rev-vdW-DF2 gives CH2CHCH* dissociation into C2H2* and CH2* on the Co/Si-terminated CoSi2(110) surface a d(C–C) at the saddle point for the bond being cleaved of 2.10 Å, a modulus of the imaginary harmonic frequency of the transition structure on a rigid slab of 247 1/cm, a q_ads(TS), net Bader charge of -2.11 e and a ZPE difference between transition state and initial state of -0.09 eV. rev-vdW-DF2 gives breakdown of CHCCCHCO already adsorbed on rhodium (100) into CHCCCH* and CO* a d(C–C) at the saddle point for the bond being cleaved of 1.71 Å, a modulus of the imaginary harmonic frequency of the transition structure on a rigid slab of 389 1/cm, a q_ads(TS), net Bader charge of -0.60 e and a ZPE difference between transition state and initial state of -0.05 eV. rev-vdW-DF2 predicts that CCHCHCC* dissociation into CHCHC* and C2* on the Si/Ti-terminated Ti5Si3(0001) surface (remark: the program warned about an electronic state) has a d(C–C) at the saddle point for the bond being cleaved of 1.80 Å, a modulus of the imaginary harmonic frequency of the transition structure on a rigid slab of 171 1/cm and a ZPE difference between transition state and initial state of -0.08 eV.